Calculated properties

## Al2SnS4 (space group I4, tetragonal), gap: HSE06, wavelength: 532, pitch: 239, height: 266
r2SCAN with the gap of HSE06, with independent particles results
n (film, λ = 532 nm): 2.72
imaginary refractive index k of the film at 532 nm: 0.00